DFT results

With PBEsol+DMFT, we obtain for Cs2CuMnCl6 (I4/mmm, no. 139) a long-time d-shell moment in the paramagnet (maximum over sites) of 4.146 Bohr magnetons and a largest instantaneous d-shell magnetic moment of 4.220 Bohr magnetons.

With vdW-DF2, we obtain for AuO (C2/c, no. 15) a N(E) within ~0.4 eV of EF of 0.232 states/eV per atom.

With GGA-PBEsol, we obtain for Cd3ZnSTe2Se (Pm) an isotropic shear modulus μ (Hill approximation) of 15.27 GPa, a Hill Young's modulus EH of 41.41 GPa, a maximum zone-centre vibrational frequency of the computational cell of 251.5 cm⁻¹, a mixing energy relative to Cd3ZnSTe3 and Cd3ZnSSe3 in the Amm2 structure of 16.90 meV atom⁻¹, a Hill-averaged Poisson ratio of 0.355 and a polycrystalline P-wave velocity of 3.497 km/s.

With WC, we obtain for FePd3 (I4/mmm, no. 139) a total magnetic moment per atom of 1.0 μB/atom. As measured, FePd3 (Cu3Au type, Pm-3m) has a saturation moment per atom of 1.06 μB (300 K).

Calculations on a (100) slab of YTaIr2Sb2 (Pmn2_1, no. 31) (11.2 Å thin film) with SCAN+rVV10 yield a vacuum work function of 4.2 eV.

Calculations on the neutral Zn vacancy (next to 4 Ag and 8 Zn) in Ag2Zn5Al (I4/mmm, no. 139) (pure-element reservoirs, 32-atom supercell) with GGA-PBEsol yield a defect formation energy of 0.4 eV.

Calculations on Mn substituting for V in VN (I41md) (1 in 18) with r²SCAN-L yield a net spin magnetization integrated over the cell of 2 Bohr magnetons and a maximum site-projected spin moment of 1.773 Bohr magnetons.

Calculations on a (110) slab of B2 ScCo (6.5 Å thin film) with LDA (remark: doubtful) yield a vacuum work function of 4.3 eV.